Relaxed structures from a DFT study of Ruddlesden-Popper Sr4Hf3O10; (001) film at -2% biaxial strain

They can include metastable forms, forms that only their symmetry keeps from distorting, and reference structures, such as a clean host or a free molecule. Many lattices were held, and may come from another functional. Learned potentials proposed many of the starting structures, and made any amorphous part.

A crystal, started in the Ruddlesden–Popper n = 3 structure (Sr4Hf3O10), loosely relaxed in PBEsol while clamped as a (001) film:
{"group": "Pc", "cell": {"a": 15.014, "b": 5.653, "c": 5.653, "beta": 100.77}, "sites": [["Hf", "2a", 0.0004, 0.2516, 0.5043], ["Hf", "2a", 0.2823, 0.2507, 0.6415], ["Hf", "2a", 0.7183, 0.2503, 0.3547], ["O", "2a", 0.0131, 0.054, 0.8128], ["O", "2a", 0.1408, 0.2997, 0.5586], ["O", "2a", 0.267, 0.0511, 0.9353], ["O", "2a", 0.2938, 0.4478, 0.3452], ["O", "2a", 0.4228, 0.2057, 0.7242], ["O", "2a", 0.5776, 0.2898, 0.3001], ["O", "2a", 0.7094, 0.0547, 0.0476], ["O", "2a", 0.7308, 0.4467, 0.6664], ["O", "2a", 0.86, 0.2068, 0.4317], ["O", "2a", 0.988, 0.4442, 0.1905], ["Sr", "2a", 0.1399, 0.2502, 0.0959], ["Sr", "2a", 0.4131, 0.2405, 0.1851], ["Sr", "2a", 0.5873, 0.2586, 0.7722], ["Sr", "2a", 0.8606, 0.2435, 0.9281]]}

A crystal, started in the Ruddlesden–Popper n = 3 structure (Sr4Hf3O10), relaxed in PBEsol while clamped as a (001) film:
{"group": "P2_1/c", "cell": {"a": 15.04, "b": 5.653, "c": 5.653, "beta": 100.5}, "sites": [["Hf", "2c", 0, 0, 0.5], ["Hf", "4e", 0.282, 0.5003, 0.1413], ["O", "4e", 0.0078, 0.691, 0.3127], ["O", "4e", 0.1404, 0.0331, 0.5687], ["O", "4e", 0.2715, 0.6945, 0.8292], ["O", "4e", 0.2883, 0.1941, 0.9489], ["O", "4e", 0.4226, 0.5339, 0.1987], ["Sr", "4e", 0.1395, 0.0066, 0.0701], ["Sr", "4e", 0.4125, 0.5099, 0.7169]]}

A crystal, started in the Ruddlesden–Popper n = 3 structure (Sr4Hf3O10), relaxed in r2SCAN+rVV10 while clamped as a (001) film:
{"group": "P2_1/c", "cell": {"a": 15.097, "b": 5.654, "c": 5.654, "beta": 100.57}, "sites": [["Hf", "2c", 0, 0, 0.5], ["Hf", "4e", 0.2816, 0.5001, 0.1411], ["O", "4e", 0.0054, 0.6915, 0.3111], ["O", "4e", 0.1402, 0.023, 0.5694], ["O", "4e", 0.2738, 0.6951, 0.8316], ["O", "4e", 0.285, 0.1946, 0.9474], ["O", "4e", 0.4222, 0.5225, 0.2043], ["Sr", "4e", 0.1394, 0.0046, 0.07], ["Sr", "4e", 0.4124, 0.5067, 0.7124]]}

A crystal, started in the Ruddlesden–Popper n = 3 structure (Sr4Hf3O10), relaxed in LDA while clamped as a (001) film:
{"group": "P2_1/c", "cell": {"a": 14.922, "b": 5.604, "c": 5.604, "beta": 100.43}, "sites": [["Hf", "2c", 0, 0, 0.5], ["Hf", "4e", 0.282, 0.5002, 0.1415], ["O", "4e", 0.0076, 0.6886, 0.315], ["O", "4e", 0.1404, 0.0329, 0.5689], ["O", "4e", 0.2715, 0.6923, 0.8274], ["O", "4e", 0.2881, 0.1916, 0.9515], ["O", "4e", 0.4228, 0.534, 0.1985], ["Sr", "4e", 0.1396, 0.0069, 0.07], ["Sr", "4e", 0.4128, 0.51, 0.7172]]}
